Simulation summary

We ran PBEsol on HSE06 geometries on Mg on Si's site in 4H-SiC (P63mc) (4H polytype, charge -1, spin 1/2, on the quasi-cubic site of Si, about Cs symmetry, nucleus: Mg with 4 C at 2.06 to 2.18 Å, part of the defect, 2.18 Å from the atom with the most spin) (remark: a mean over unlike nuclei or directions; the isotropic part lacks core polarization) and found that its isotropic ²⁵Mg hyperfine coupling a is 2.49 MHz and its axial ²⁵Mg hyperfine coupling b (A∥ = a + 2b) is -2.28 MHz.
When a Zn atom (bonded to 4 O; 2.71 Å from the defect) at interstitial H (charge -1; as a hydroxyl; nearest metals In at 2.6 Å, Zn at 2.7 Å, In at 2.8 Å, Zn at 2.8 Å and Zn at 2.9 Å) in amorphous In-Zn-O with In:Zn = 1:2 is calculated with LAK on r2SCAN geometries (remark: such values missed their lab check; a learned potential made the glass; metals trap two of the electrons, and in HSE06 such forms are almost never as stable as charge +1; includes a lasting rearrangement of the glass), the quadrupole coupling C_Q of ⁶⁷Zn is 7.6 MHz.
When a Zn atom (bonded to 5 O at 2.00 to 2.24 Å) in amorphous In-Ga-Zn oxide (In:Ga:Zn = 1:1:4) (defect-free, quenched sample 1) is calculated with r²SCAN (remark: such values missed their lab check; a learned potential made the glass), the quadrupole coupling C_Q of ⁶⁷Zn is 13.5 MHz and the field-gradient asymmetry η is 0.28.
When N on O's site in amorphous In-Ga-Zn oxide (In:Ga:Zn = 2:1:2) (at an O site originally bonded to Zn at 1.93 Å, Zn at 1.93 Å, In at 2.16 Å, In at 2.22 Å) is calculated with r²SCAN (remark: a learned potential made the glass; not checked against measurements, and a related check on crystals missed; a single hole may be bound too weakly; one site in one model), the effective correlation energy U is 0.29 eV.